According to DFT-HSE06, a S dopant on an O site in monoclinic HfO2 has a metastable E(+/2+) - E_VBM of 2.51 eV, a metastable E_CBM - E(+/2+) of 3.18 eV, a metastable E(0/+) - E_VBM of 1.54 eV and a metastable donor ionization energy (0/+) of 4.15 eV.
At the DFT-r2SCAN level, Ca on Zr's site next to F on O's site in monoclinic ZrO2 (P21/c) (remark: the host may rearrange around Ca_Zr–F_O(+1)) shows a metastable E(0/+) - E_VBM of 0.63 eV.
At the DFT-r2SCAN level, Sc on Hf's site next to Sr on Hf's site in HfZrO4 (Pc) (an ordered alloy) shows a metastable E(2-/-) - E_VBM of 0.82 eV and a metastable E(3-/2-) - E_VBM of 0.72 eV.